First-principles data

Within r2SCAN, Si on O's site in B-Ta2O5 (C2/c) (on the 4e site with 2 Ta neighbours at a mean 1.91 Å) (remark: a lower state may be missing) is found to have a N<sub>unpaired</sub> (q = +6) of 0.0, a N<sub>unpaired</sub> (q = +4) of 0.0 and a N<sub>unpaired</sub> (q = +2) of 0.0.
Zr<sub>Zn</sub> in zincblende ZnSe was studied in r2SCAN (remark: the spin is unsure), where its N<sub>unpaired</sub> (q = +2) equals 0.0, its N<sub>unpaired</sub> (q = +1) equals 1, its N<sub>unpaired</sub> (q = 0) equals 2, its on-site magnetic moment of Zr in the +1 charge state, integrated over the PAW sphere equals 0.66 Bohr magnetons and its on-site magnetic moment of Zr in the 0 charge state, integrated over the PAW sphere equals 1.16 Bohr magnetons.
C<sub>Y</sub> in rhombohedral YOF was studied in r2SCAN (remark: the spin is unsure), where its N<sub>unpaired</sub> (q = +1) equals 0.0, its N<sub>unpaired</sub> (q = -1) equals 0.0, its N<sub>unpaired</sub> (q = -2) equals 1, its N<sub>unpaired</sub> (q = -3) equals 2, its on-site magnetic moment of C in the -2 charge state, integrated over the PAW sphere equals 0.37 Bohr magnetons and its on-site magnetic moment of C in the -3 charge state, integrated over the PAW sphere equals 0.52 Bohr magnetons.
Co<sub>B</sub> in c-BP was studied in r2SCAN, where its N<sub>unpaired</sub> (q = +1) equals 1 and its on-site magnetic moment of Co in the +1 charge state, integrated over the PAW sphere equals 0.62 Bohr magnetons.
Within r2SCAN+rVV10, B<sub>S</sub> in tungstenite (WS<sub>2</sub>) (P6<sub>3</sub>/mmc) is found to have a N<sub>unpaired</sub> (q = 0) of 1, a N<sub>unpaired</sub> (q = -1) of 0.0 and an on-site magnetic moment of B in the 0 charge state, integrated over the PAW sphere of 0.06 Bohr magnetons.
H<sub>O</sub> in rhombohedral Pb<sub>2</sub>ZrTiO<sub>6</sub> (R3m) (site 9b, coordination 1 Ti + 1 Zr, d<sub>avg</sub> = 2.05 Å) was studied in r2SCAN, where its N<sub>unpaired</sub> (q = +1) equals 0.0, its N<sub>unpaired</sub> (q = 0) equals 1 and its N<sub>unpaired</sub> (q = -1) equals 0.0.
Within r2SCAN+rVV10, interstitial Al in 2H-MoTe2 (P63/mmc) (remark: the spin is unsure; a lower state may be missing) is found to have a N<sub>unpaired</sub> (q = +2) of 1, a N<sub>unpaired</sub> (q = +1) of 0.0 and an on-site magnetic moment of Al in the +2 charge state, integrated over the PAW sphere of 0.09 Bohr magnetons.
Cu<sub>Pb</sub> in macedonite (PbTiO<sub>3</sub>) was studied in r2SCAN (remark: the spin is unsure), where its N<sub>unpaired</sub> (q = +1) equals 0.0, its N<sub>unpaired</sub> (q = 0) equals 1, its N<sub>unpaired</sub> (q = -1) equals 0.0 and its on-site magnetic moment of Cu in the 0 charge state, integrated over the PAW sphere equals 0.59 Bohr magnetons.
Within r2SCAN, C<sub>Al</sub> in monoclinic ScAl<sub>7</sub>N<sub>8</sub> (Cm) (ordered-alloy cell, site 2a, N coordination number 4, mean interatomic distance to these N atoms 1.91 Å) (remark: the spin is unsure) is found to have a N<sub>unpaired</sub> (q = +1) of 0.0, a N<sub>unpaired</sub> (q = -1) of 0.0, a N<sub>unpaired</sub> (q = -2) of 1 and an on-site magnetic moment of C in the -2 charge state, integrated over the PAW sphere of 0.36 Bohr magnetons.
Cl on N's site in GaAl7N8 (Cm) (an ordered alloy, on the 4b site with 3 Al + 1 Ga neighbours at a mean 1.90 Å) was studied in r2SCAN, where its N<sub>unpaired</sub> (q = +1) equals 1 and its on-site magnetic moment of Cl in the +1 charge state, integrated over the PAW sphere equals 0.00 Bohr magnetons.
Within r2SCAN, La<sub>Si</sub> in tetragonal GeSi<sub>3</sub> (P-4m2) (at the 2g position of the ordered alloy, a site surrounded by 2 Si and 2 Ge atoms at 2.38 Å on average) is found to have a N<sub>unpaired</sub> (q = +1) of 0.0, a N<sub>unpaired</sub> (q = 0) of 1, a N<sub>unpaired</sub> (q = -1) of 0.0 and an on-site magnetic moment of La in the 0 charge state, integrated over the PAW sphere of 0.04 Bohr magnetons.
Within r2SCAN+rVV10, Cl<sub>Se</sub> in α-As<sub>2</sub>Se<sub>3</sub> (4e Wyckoff site, 2 As neighbours, mean distance 2.41 Å) is found to have a N<sub>unpaired</sub> (q = +1) of 0.0, a N<sub>unpaired</sub> (q = 0) of 1, a N<sub>unpaired</sub> (q = -1) of 0.0 and an on-site magnetic moment of Cl in the 0 charge state, integrated over the PAW sphere of 0.03 Bohr magnetons.
Within r2SCAN, W on Ti's site in tetragonal BaTiO3 (P4mm) (remark: the perfect host is probably unstable at 0 K; the spin is unsure) is found to have a N<sub>unpaired</sub> (q = +2) of 0.0 and a N<sub>unpaired</sub> (q = +1) of 1.
K<sub>Mg</sub> in B1 MgO was studied in r2SCAN, where its N<sub>unpaired</sub> (q = 0) equals 1 and its N<sub>unpaired</sub> (q = -1) equals 0.0.
W<sub>i</sub> in cubic BAs (F-43m) was studied in r2SCAN (remark: the spin is unsure; a lower state may be missing), where its N<sub>unpaired</sub> (q = +2) equals 0.0, its N<sub>unpaired</sub> (q = +1) equals 1, its N<sub>unpaired</sub> (q = 0) equals 0.0 and its on-site magnetic moment of W in the +1 charge state, integrated over the PAW sphere equals 0.33 Bohr magnetons.
Within r2SCAN, Li<sub>Si</sub> in α-Si<sub>3</sub>N<sub>4</sub> (Wyckoff position 6c, coordinated by 4 N at an average distance of 1.74 Å) is found to have a N<sub>unpaired</sub> (q = -3) of 0.0.
Within r2SCAN, Mo<sub>Al</sub> in monoclinic InAl<sub>7</sub>N<sub>8</sub> (Cm) (ordered compound, not a random alloy, Wyckoff site 4b, 4 × N at d<sub>avg</sub> = 1.90 Å) (remark: the spin is unsure) is found to have a N<sub>unpaired</sub> (q = +3) of 0.0, a N<sub>unpaired</sub> (q = +2) of 1, a N<sub>unpaired</sub> (q = +1) of 2, an on-site magnetic moment of Mo in the +2 charge state, integrated over the PAW sphere of 0.80 Bohr magnetons and an on-site magnetic moment of Mo in the +1 charge state, integrated over the PAW sphere of 1.60 Bohr magnetons.
B<sub>Hf</sub> in monoclinic HfZrO<sub>4</sub> (P2<sub>1</sub>) (chemically ordered alloy) was studied in r2SCAN, where its N<sub>unpaired</sub> (q = +3) equals 0.0, its N<sub>unpaired</sub> (q = +2) equals 1, its N<sub>unpaired</sub> (q = +1) equals 0.0, its N<sub>unpaired</sub> (q = -1) equals 0.0 and its on-site magnetic moment of B in the +2 charge state, integrated over the PAW sphere equals -0.01 Bohr magnetons.
Within r2SCAN, Se<sub>Si</sub> in β-MoSi<sub>2</sub> is found to have a N<sub>unpaired</sub> (q = +2) of 0.0, a N<sub>unpaired</sub> (q = +1) of 1, a N<sub>unpaired</sub> (q = 0) of 0.0 and an on-site magnetic moment of Se in the +1 charge state, integrated over the PAW sphere of 0.05 Bohr magnetons.
Al<sub>Ge</sub> in α-GeTe was studied in r2SCAN+rVV10, where its N<sub>unpaired</sub> (q = +1) equals 0.0, its N<sub>unpaired</sub> (q = 0) equals 1, its N<sub>unpaired</sub> (q = -1) equals 0.0 and its on-site magnetic moment of Al in the 0 charge state, integrated over the PAW sphere equals 0.12 Bohr magnetons.
Within r2SCAN, Ni<sub>i</sub> in monoclinic YAl<sub>3</sub>N<sub>4</sub> (Cm) (chemically ordered alloy) (remark: a lower state may be missing) is found to have a N<sub>unpaired</sub> (q = +3) of 1, a N<sub>unpaired</sub> (q = +2) of 2, a N<sub>unpaired</sub> (q = +1) of 1, a N<sub>unpaired</sub> (q = 0) of 0.0, an on-site magnetic moment of Ni in the +3 charge state, integrated over the PAW sphere of 0.67 Bohr magnetons and an on-site magnetic moment of Ni in the +2 charge state, integrated over the PAW sphere of 1.38 Bohr magnetons.
Sb<sub>In</sub> in rhombohedral ZnInGaO<sub>4</sub> (R3m) was studied in r2SCAN, where its N<sub>unpaired</sub> (q = +2) equals 0.0 and its N<sub>unpaired</sub> (q = +1) equals 1.
Mo<sub>i</sub> in B-Nb<sub>2</sub>O<sub>5</sub> (C2/c) was studied in r2SCAN (remark: the spin is unsure; a lower state may be missing; the guest may have taken a host atom's site), where its N<sub>unpaired</sub> (q = +5) equals 1 and its on-site magnetic moment of Mo in the +5 charge state, integrated over the PAW sphere equals 0.78 Bohr magnetons.
Within r2SCAN, P<sub>O</sub> in polar orthorhombic HfO<sub>2</sub> (Pca2<sub>1</sub>) (site 4a, local environment Hf: 3, O: 1, mean bond length at the site 2.21 Å) is found to have a N<sub>unpaired</sub> (q = +7) of 0.0, a N<sub>unpaired</sub> (q = +3) of 0.0, a N<sub>unpaired</sub> (q = +1) of 0.0, a N<sub>unpaired</sub> (q = 0) of 1, a N<sub>unpaired</sub> (q = -1) of 0.0 and an on-site magnetic moment of P in the 0 charge state, integrated over the PAW sphere of 0.35 Bohr magnetons.